DFT results

ωB97M(2)//PBE0-D3(BJ) predicts that the gas-phase reaction Ta((CH3)3CN)(N(CH3)2)3 → TaH((CH3)3CN)(N(CH3)2)2 + CH3NCH2 (remark: the same calculation in ωB97M-V missed its lab check on main-group barriers; the saddle lies below the separated products) has an enthalpy of activation at 298 K for a single step of 182.8 kJ/mol.